| compound | system | theory | remark | result |
|---|---|---|---|---|
| a-AlF3 | ligand transfer F* + SiHCl(CH3)2 → Cl* + SiHF(CH3)2, which hands Cl to a top Al atom (originally bonded to 5 F), surface area of 1.39 nm² per cell | r2SCAN+rVV10 | not checked against measurements; one site of one small amorphous model | energy of the most strongly bound state found (relative to the separated reactants) -1.57 eV; reaction energy (from the most strongly bound state found to the separated products) 1.51 eV |
| (01-12)-oriented InF3 surface | ligand transfer F* + AlCl(CH3)2 → CH3* + AlFCl(CH3), which hands CH3 to a top In atom (originally bonded to 6 F), surface area of 1.17 nm² per cell | RPBE//r2SCAN+rVV10 | not checked against measurements | energy of the most strongly bound state found (relative to the separated reactants) -1.71 eV; reaction energy (from the most strongly bound state found to the separated products) 1.24 eV |
| ZnF2(110) with one added ZnF2 unit | ligand transfer F* + HCl → Cl* + HF, which hands Cl to the added Zn atom (originally bonded to 5 F), 1.65 nm² cell | r2SCAN+rVV10 | not checked against measurements | energy of the most strongly bound state found (relative to the separated reactants) -1.11 eV |
| ScF3(100), fivefold site | ligand transfer F* + HCl → Cl* + HF, which hands Cl to a top Sc atom (originally bonded to 5 F), surface area of 1.62 nm² per cell | rev-vdW-DF2//r2SCAN+rVV10 | not checked against measurements | energy of the most strongly bound state found (relative to the separated reactants) -1.08 eV; reaction energy (from the most strongly bound state found to the separated products) 1.22 eV |
| surface-fluorinated β-Ga2O3(010), 11.6 F nm⁻² | ligand transfer F* + SiCl(CH3)3 → Cl* + SiF(CH3)3, which hands Cl to a top Ga atom (originally bonded to 3 F and 2 O), surface area of 1.37 nm² per cell | r2SCAN+rVV10 | not checked against measurements; the surface is metastable, as it has a lower form | energy of the most strongly bound state found (relative to the separated reactants) -1.94 eV; reaction energy (from the most strongly bound state found to the separated products) 1.16 eV |
| GaF3(01-12), fivefold site | ligand transfer F* + BBr3 → Br* + BFBr2, which hands Br to a top Ga atom (originally bonded to 5 F), surface area of 2.01 nm² per cell | RPBE//r2SCAN+rVV10 | not checked against measurements | energy of the most strongly bound state found (relative to the separated reactants) -0.93 eV; reaction energy (from the most strongly bound state found to the separated products) 0.10 eV |
| (100)-oriented HfF4 surface | ligand transfer F* + Al(CH3)3 → CH3* + AlF(CH3)2, which hands CH3 to a top Hf atom (originally bonded to 6 F; already with 1 CH3 in place of as many F), surface area of 1.52 nm² per cell | r2SCAN+rVV10 | not checked against measurements | energy of the most strongly bound state found (relative to the separated reactants) -1.57 eV |
| (110)-oriented MgF2 surface | ligand transfer F* + SiCl4 → Cl* + SiFCl3, which hands Cl to a top Mg atom (originally bonded to 5 F), surface area of 1.58 nm² per cell | RPBE//r2SCAN+rVV10 | not checked against measurements | energy of the most strongly bound state found (relative to the separated reactants) 0.06 eV |
| β-phase ZrF4(100) | ligand transfer F* + Al(CH3)2(OCH3) → OCH3* + AlF(CH3)2, which hands OCH3 to a top Zr atom (originally bonded to 6 F), surface area of 1.54 nm² per cell | HSE06-D3(BJ)//r2SCAN+rVV10 | not checked against measurements | energy of the most strongly bound state found (relative to the separated reactants) -2.68 eV; reaction energy (from the most strongly bound state found to the separated products) 2.00 eV |